DFT results

Li8S3O (space group Pm-3m)
functional: DFT (PBEsol)
G_Hill: 30.22 GPa
polycrystalline Young's modulus (Hill): 74.91 GPa
frequency of the highest optical mode at Γ in the computed cell: 575.3 cm^-1
Poisson's ratio ν_H in the Hill approximation: 0.239
speed of sound (longitudinal, polycrystalline): 7.074 km/s
S-wave velocity of the polycrystalline material: 4.142 km/s

TiNbMoAl (space group F-43m, No. 216), cell parameters taken from TiNbMoRu
functional: DFT (PBE)
remark: doubtful
density of electronic states g(E) within roughly 0.2 eV on either side of the Fermi level: 0.354 states/eV per atom